Q: What does HSE06-D3(BJ)//r²SCAN+rVV10 with a CCSD(T) cluster correction give for the etch step (*O)4Si + H2O(g) → (*O)3Si(OH) + *OH (H2O breaking the Si-O back bond) on bare α-quartz SiO2(0001), closed by siloxane bridges (1.44 nm² cell) (remark: r2SCAN+rVV10 missed its lab check on barriers; a higher saddle may lie on the way)?
A: The activation barrier (from the adsorbed state) is 2.68 eV, the transition-state energy (relative to the separated reactants) is 2.50 eV and the reverse barrier (from an intermediate) is 0.64 eV.